Within r2SCAN, amorphous Zr55Ta25Si20 (remark: a learned potential made the glass) is found to have a harmonic heat capacity (500 K) of 0.241 J/(g K) and a harmonic heat capacity (600 K) of 0.243 J/(g K).
melt-quenched amorphous W75Hf11Ni8Si6 was studied in r2SCAN (remark: a learned potential made the glass; some cells are partly ordered), where its harmonic heat capacity (500 K) equals 0.149 J/(g K) and its harmonic heat capacity (600 K) equals 0.150 J/(g K).